{"formula": "a-InGaZnO₄ at a low density of 5.53 g/cm³", "case": "O atom (bonded to 1 In, 1 Ga and 2 Zn; 3.13 Å from the defect) at an O vacancy (charge +2; the missing O was bonded to 3 In and 1 Zn; nearest metals In at 2.2 Å, In at 2.4 Å, In at 2.8 Å, In at 3.3 Å and Zn at 3.5 Å)", "xc": "HSE06 on r²SCAN geometries", "remark": "such values missed their lab check; a learned potential made the glass; includes a lasting rearrangement of the glass", "nuclear quadrupole coupling constant C_Q of ¹⁷O [MHz]": 4.42}